DFT results

ordered Ga$_{0.2}$Al$_{0.8}$ [R$\bar{3}$m]
functional: r2SCAN
V/N: 16.2 Å³ per atom

LaMg$_{2}$In [Fm$\bar{3}$m]
functional: r2SCAN
V/N: 25.1 Å³ per atom

KZnAs [P63/mmc]
functional: r2SCAN
density: 3.79 g cm⁻³
ΔE vs. competing phases: -103 meV atom⁻¹
crystal binding energy relative to isolated atoms: 2.34 eV per atom

Fe$_{2}$BeSi [Fm$\bar{3}$m]
functional: PBE
theoretical energy band gap: 0.00 eV